SrNiTeO₆ (P312), (0001) biaxial strain, ε = +1.2%
functional: r2SCAN
lowest zone-center optical phonon frequency (negative if imaginary): 125.1 1/cm
mean clamped-ion dielectric constant: 4.825
orientationally averaged refractive index in the long-wavelength limit: 2.196